DFT results

With transition-state theory on HSE06-D3(BJ)//r2SCAN+rVV10 (no better than guessing on published processes), we obtain for the initial uptake of (2,4-dimethylpentadienyl)(ethylcyclopentadienyl)ruthenium with no inhibitor on Cu with native oxide, represented by Cu2O(100) bearing 5.6 bridging OH/nm², compared to a-SiO2 bearing 4.1 OH/nm² (gas-phase precursor at a pressure of 10 Pa) (remark: r2SCAN+rVV10 missed its lab check on sticking probabilities; first steps on ideal surfaces, not a film's selectivity; one patch of a glass that a learned potential made; the slab has a lower form; this approach missed its lab check on selectivity; uptake on SiO2 is rough; uptake on oxidised Cu may be too low) a log10 of the uptake rate on oxidised Cu over that on SiO2 (250 °C) of -1.8 and a log10 of the uptake rate on oxidised Cu over that on SiO2 (350 °C) of -2.6.